| formula | space group | case | theory | remark | result | lab value |
|---|---|---|---|---|---|---|
| ZnCaO<sub>2</sub> | P-4m2 | - | PBEsol | - | calculated E<sub>g</sub> 1.25 eV | - |
| FeMnCaP<sub>2</sub> | I-4m2 | ε<sub>biax</sub> = -2% in the (001) plane | WC | - | average volume per atom 14.0 A^3/atom | - |
| Zn<sub>2</sub>AsI | P3m1 | - | r²SCANh | - | calculated lowest direct band-gap energy E<sub>dir</sub> 1.259 eV | - |
| Zn<sub>3</sub>Ag | P-6m2 | ε<sub>biax</sub> = +2.4% in the (0001) plane | PBE | - | calculated E<sub>g</sub> 0.00 eV | unstrained Ag0.25Zn0.75 (alloy, P63/mmc): band gap = 0 eV (a metal, no gap) |
| Pd4GeTi | P-6m2 | at 9 GPa | SCAN | - | density of states within about 0.2 eV of the Fermi energy 0.648 states/eV per atom | - |
| NiFe<sub>2</sub> | P-3m1 | ε<sub>biax</sub> = -1.2% in the (0001) plane | PBE | - | lattice constant a 3.980 Å; c lattice constant 2.476 Å; D<sub>calc</sub> 8.331 g cm⁻³; average nearest-neighbour interatomic distance 2.431 Å; distance from nickel to the closest atom in its first coordination shell 2.452 Å; largest Ni–ligand distance in the first coordination shell 2.476 Å | - |
| anatase titanium dioxide | I4<sub>1</sub>/amd | ε<sub>biax</sub> = +1.5% in the (001) plane | PBEsol | - | lattice constant a 3.829 Å; c lattice constant 9.349 Å; D<sub>calc</sub> 3.870 g cm⁻³; average nearest-neighbour interatomic distance 1.950 Å; distance from oxygen to the closest atom in its first coordination shell 1.950 Å; largest O–ligand distance in the first coordination shell 1.967 Å | unstrained TiO2 (anatase, I41/amd): a = 3.784, c = 9.507 Å, density = 3.9 g/cm³ (specific gravity) |
| zinc-blende GaAs | F-43m | +1.5% biaxial strain in the (001) plane | PBE | - | lowest q = 0 optical phonon frequency ν<sub>opt</sub> (minus sign if imaginary) 256.3 cm^-1 | - |
| WSTe | R3m | under 1 GPa | LDA | - | average electron effective mass 0.41 m₀ | - |
| NaReS4 | I41/amd | - | HSE06@PBE | - | calculated lowest direct band-gap energy E<sub>dir</sub> 1.136 eV | - |
| PbBi2Se4 | - | sheet, +2% uniaxial strain in its plane, at right angles to a shortest lattice vector | PW91 | - | hole effective mass m<sub>h</sub>* harmonically averaged over directions 0.758 m₀ | - |
| TiMo | Cmmm | -0.5% biaxial strain in the (001) plane | PBE | - | density of states within about 0.2 eV of the Fermi energy 1.235 states/eV per atom; ⟨v<sub>F</sub>⟩ 4.346 10⁵ m/s; E<sub>strained</sub> − E<sub>unstrained</sub> 0.894 meV atom⁻¹; mean biaxial stress (tension positive) -1.260 GPa | - |
| MgS<sub>3</sub> | P-42<sub>1</sub>m | - | PBEsol | - | D<sub>calc</sub> 2.212 g cm⁻³; average nearest-neighbour interatomic distance 2.184 Å; lattice constant a 6.641 Å; c lattice constant 4.101 Å; average distance from the Mg site to its 12 nearest neighbors 3.363 Å | - |
| sigma-Ni2P2O7 | P21/c | - | PBEsol | not the ground state | distance from oxygen to the closest atom in its first coordination shell 1.535 Å; largest O–ligand distance in the first coordination shell 1.563 Å | - |
| WTaS<sub>4</sub> | - | nanosheet, in-plane uniaxial ε = +2.25%, ⊥ shortest lattice translation | PBE | - | density of states within about 0.2 eV of the Fermi energy 0.397 states/eV per atom; E<sub>strained</sub> − E<sub>unstrained</sub> 5.733 meV atom⁻¹; 2D uniaxial stress σ (positive in tension) 2.679 N/m | - |
| NaFeMnO4 | Imma | +1.5% uniaxial strain along [001] | PBE | - | density of states within about 0.4 eV of the Fermi energy 0.359 states/eV per atom; spin polarization near the Fermi level -10.26 %; maximum local spin moment 3.814 μ_B; E<sub>strained</sub> − E<sub>unstrained</sub> 0.601 meV atom⁻¹; stress along the uniaxial loading direction (positive for tension) 0.964 GPa | - |